Y$_{2}$Si$_{2}$O$_{7}$ in the amorphous state, reaction Y-O + H2O → Y-OH + H-O of one molecule with one Y-O bond, at one 2.39 Å bond chosen for a low-lying TS, where the attacked Y has 8 O neighbors and the leaving O has 1 Si and 2 Y, at 92° and 112° to the bond / rev-vdW-DF2 on r2SCAN+rVV10 geometries (remark: the same calculation in r2SCAN+rVV10 missed its lab check on reaction energies; a learned potential made the glass; other bonds change too; the search is unsure in glasses with a metal; the molecule falls apart with no barrier) / energy of the product minus that of the free molecule plus the empty glass -1.15 eV
W on Zr's site in a stack of orthorhombic Hf0.5Zr0.5O2 between W(001) electrodes with 6.0 more O per nm², 2.6 Å from the electrode surface plane at interface 1, coordinated by 7 O, 7.5×10¹³ cm⁻² / LAK (remark: one site in one model) / electron transfer to the electrode from the defect (QTAIM/Bader), number of electrons 0.19 / QTAIM atomic charge of W 2.47 e
amorphous 5:1:6 indium-gallium-zinc oxide, O atom (bonded to 4 Zn; 2.75 Å from the defect) at interstitial H (charge +1; as a hydroxyl; nearest metals Zn at 2.5 Å, Zn at 2.6 Å, In at 2.6 Å, In at 2.6 Å and In at 2.8 Å) / HSE06 on r2SCAN geometries (remark: such values missed their lab check; a learned potential made the glass) / ¹⁷O NMR quadrupolar coupling parameter C_Q -2.81 MHz
isolated slab with 5 metal-atom layers built from bulk ferroelectric Pca21 ZrO$_{2}$ in the (111) orientation, 1×2 slab, polar c axis, 3 added F⁻ at the positive face and as many F on O sites at the negative face per 92 Å² cell / r2SCAN+rVV10 (remark: not checked against measurements) / bulk energy difference ΔE, parent phase minus monoclinic (P21/c) phase 34.8 meV per cation / vacuum level step across the film (positive-polarization side minus negative-polarization side) 0.38 eV / ionisation energy change ΔIE from the bare film (bulk band-edge reference, two-face average) -0.53 eV
a-Ta$_{2}$O$_{5}$ with OH coverage of 4.7 nm⁻², O atom (in Cl2HHfO; bonded to H and Hf; accepting an H bond from O) of the adsorbed product of the step O-HfCl3* + H2O → O-HfCl2(OH)* + HCl (earlier: HfCl4 binds at O-H and loses Cl as HCl), surface coverage 0.79 nm⁻² / r2SCAN on r2SCAN+rVV10 geometries (remark: one small patch, and a learned potential made the glass; the surface is metastable, as it has a lower form; the product may have lower forms) / net Bader charge of the oxygen atom in the ground state -1.30 e / Bader atomic charge q(O) in the core-hole final state, hole charge counted -0.79 e / Bader electrons gained by the adsorbate upon core-hole creation (overestimates the charge transfer) 0.20
one N atom replacing one O atom in a-InGaZnO$_{4}$, O site with d(O–Ga) = 1.91 Å and d(O–In) = 2.14, 2.26, 2.33 Å in the defect-free cell / r²SCAN (remark: a learned potential made the glass; not checked against measurements, and a related check on crystals missed; one site in one model) / reaction energy for filling the oxygen vacancy with ½N$_{2}$ (charge state 0 → -1, Fermi level at the CBM, negative if favorable) -0.02 eV / reaction energy for filling the oxygen vacancy with ½N$_{2}$ (charge state +2 → -1, Fermi level at the CBM, negative if favorable) 0.52 eV
bare RuAl(110), C atom (in C2H5Zn; bonded to 2 H, C and Zn) of reacted ZnEt2 (split into C2H5Zn (on Ru) and C2H5 (on Ru)), coverage 1.00 per nm² / PBEsol ΔSCF on r2SCAN+rVV10 geometries (remark: not checked against measurements; other products may be lower) / core-level C 1s binding-energy shift (relative to C bonded to 2 H, C and Zn in gaseous ZnEt2, after adding the adsorbate-free surface's work function) -1.49 eV
hexagonal lanthanum oxide (P$\bar{3}$m1), carbon on the lanthanum site (C$_{La}$) / DD-RSH-CAM / C–O nearest-neighbour bond length for charge +1 1.28 angstrom / off-center distance of the C dopant, charge state +1 0.84 angstrom / C–O nearest-neighbour bond length for charge -1 1.27 angstrom / off-center distance of the C dopant, charge state -1 1.73 angstrom